clean (110) facet of W, tetrakis(dimethylamido)hafnium adsorbed on a full inhibitor layer of methanethiol (bound by MeSH → CH3S* + ½ H2; 8.1 per nm²), 1.48 nm² cell by rev-vdW-DF2//r2SCAN+rVV10 (remark: not checked against measurements) => E_ads of the molecule (negative = bound) -0.64 eV
transition state of the gas-phase protolysis Ni(CH2CHCH2)Cp + N2H4 → Ni(CH2CHCH2)(NH2NH) + CpH, singlet path by ωB97X-D3(BJ) => distance between the Ni and C atoms of the bond being broken 2.24 Å, Mayer bond order of the breaking Ni–C bond 0.69, distance between the H and N atoms of the bond being broken 1.61 Å, Mayer bond order of the breaking H–N bond 0.19, distance between the Ni and N atoms of the bond being made 1.88 Å, Ni–N Mayer bond order (forming bond) 0.76
complex formation step [FeCl₅(H₂O)]²⁻ + Cl⁻ ⇄ [FeCl₆]³⁻ + H₂O in aqueous medium by PBE0-D3(BJ)/SMD//B3LYP-D4 with 12 explicit outer waters (remark: the same calculation in ωB97M-V/SMD missed its lab check; the method's mean absolute error on like measurements is 2.2 log units) => log K for binding at 25 °C -5.2
*CH₃NC → *CH₂NC + *H over Ir(111) by r2SCAN+rVV10//rev-vdW-DF2 (remark: the same calculation in rev-vdW-DF2 missed its lab check) => energy barrier for the surface reaction from the adsorbed initial state 0.71 eV
amorphous indium-zinc oxide (1:3 In:Zn), O atom (neighbours Zn at 1.98 Å (which has 4 O), In at 2.06 Å (5 O), Zn at 2.07 Å (4 O), In at 2.17 Å (5 O); 3.47 Å from the defect) at an O vacancy (charge +2; the missing O was bonded to 1 In and 3 Zn; nearest metals Zn at 1.7 Å, In at 2.0 Å, Zn at 2.6 Å, Zn at 3.1 Å and Zn at 3.2 Å), 1 eV broadening, energy scale calibrated to ZnO's measured peak by LAK with a full core hole on r2SCAN geometries (remark: not checked against measurements; a learned potential made the glass) => O K-edge absorption cross section at the 1st of 4 peaks 0.87 Mb, cross section at the 2nd of 4 maxima in the O K-edge NEXAFS 0.99 Mb, O K-edge absorption cross section at the 3rd of 4 peaks 0.44 Mb, photoabsorption cross-section σ at O K-edge peak 4 of 4 0.46 Mb
C11b WSi2(110) / about 10 Å of melt-quenched TiN / C11b WSi2(110) junction, the lowest in energy of 3 small samples, listed from the bottom up, close-packed rows parallel by PBEsol + spin-orbit coupling + Landauer transport (remark: the same calculation in r2SCAN missed its lab check on sharp joins of pure metals; a learned potential made the glass; sensitive to the cell, as the crystal has few channels) => ASR (area-specific resistance) 13.6 fΩ m², R̄ 64.2 %, Landauer conductance per unit area 0.04708 ×10¹⁵ S/m²
Li₃In₂ in R3̄m, No. 166, r2SCAN structure by GGA-PBEsol => Fermi velocity averaged over the Fermi surface 9.94 ×10⁵ m/s
β-trisilicon tetranitride in P6₃/m, No. 176, oxygen-carbon pair (O_N–C_Si), charge -2, spin 1/2, on the N site with 3 Si at a mean 1.74 Å, about C1 symmetry, nucleus: N with 1 C at 1.46 Å and 2 Si at 1.74 Å, 1.46 Å from the atom with the most spin by r2SCAN on HSE06 geometries (remark: in a test radical the isotropic part was over 25% off the all-electron value) => ¹⁴N isotropic hyperfine coupling constant 1.55 MHz, ¹⁴N dipolar HFCC A_dip (A∥ = A_iso + 2A_dip) 3.62 MHz
amorphous In-Ga-Zn oxide (In:Ga:Zn = 4:1:1), O atom (bonded to 2 In and 2 Zn; to 2 In and 1 Zn without the defect; 3.82 Å from the defect) at interstitial H (charge -1; as a hydroxyl; nearest metals Zn at 2.5 Å, In at 2.8 Å, In at 2.8 Å, Ga at 3.0 Å and Ga at 3.1 Å) by HSE06 on r2SCAN geometries (remark: such values missed their lab check; a learned potential made the glass; it may ionize in a larger cell; metals trap two of the electrons, and in HSE06 such forms are almost never as stable as charge +1) => ¹⁷O QCC (C_Q) 1.77 MHz
cyclo[C(C(CH)(CH₂))CH(O)CHC(C)CHCH]_ad → cyclo[C(C(C)(CH₂))CH(O)CHC(C)CHCH]_ad + H_ad on the (0001) surface of Ru by harmonic transition-state theory on r2SCAN+rVV10//rev-vdW-DF2 (remark: the same calculation in rev-vdW-DF2 missed its lab check on barriers) => log10 of the forward rate constant in s⁻¹ at 200 °C 9.5, log10 of the forward rate constant in s⁻¹ at 300 °C 10.1, log10 of the forward rate constant in s⁻¹ at 400 °C 10.5, 300 °C reverse rate constant per site at unit coverages, log10(k/s⁻¹) 6.6
H2 adsorbed on Al-terminated θ-CuAl2(001) by rev-vdW-DF2 => ΔZPVE on adsorption 0.03 eV, adsorbate net charge from Bader charge analysis -0.02 e, ΔΦ upon adsorption (1 adsorbate per 1.46 nm²) -0.02 eV, highest unscaled harmonic adsorbate frequency ω_max 4263 1/cm
aluminium arsenide (AlAs) in F4̄3m, No. 216, (110) cleavage, cut between atomic planes 2.01 Å apart, with Al and As outermost on both sides by PBEsol on rescaled r2SCAN geometries (remark: not checked against measurements) => relaxed cleavage energy (sum over both faces, 1×1 cell) 1.631 J/m2, unrelaxed cleavage energy (total for both faces) 2.65 J/m2, maximum traction under rigid separation (estimated at the r2SCAN peak-traction opening) 16.7 GPa